Simulation summary

According to HSE06, Cd5BeS3Te3 (No. 8) has a calculated direct band gap of 1.663 eV. At the PBEsol level, Cd2TaN3 (No. 12) shows a calculated direct band gap of 1.202 eV. At the PET-MAD-S 1.6 (machine-learned potential) level, Nb4PbC2 (No. 166) shows a formation enthalpy of -0.45 eV atom⁻¹. At the r2SCAN level, Ag2CuIn4 (No. 12) (pressure: 3 GPa) shows a density of states N(E) averaged over approximately EF ± 0.2 eV of 0.341 states/eV per atom. According to optB88-vdW, rock-salt TaC (Fm-3m) (remark: without LO-TO splitting) has a highest Γ-point phonon frequency of 534 cm^-1. According to MACE-MPA-0 (machine-learned potential), WMn4 (I4/m) (remark: doubtful: it relaxed to a cell whose proportions differ from the given one's by over 8%) has a formation enthalpy of 0.06 eV atom⁻¹. At the PBEsol level, Co2In3 (No. 164) shows a magnetic moment of 0.13 μ_B/atom. At the r2SCAN level, WSiO4 (No. 47) (ordering with Pmm2 symmetry, 50% of pairs unlike) (remark: doubtful: a label or description may not fit the structure that was computed) shows a total energy with respect to the I41md-ordered phase of -0.958 meV atom⁻¹.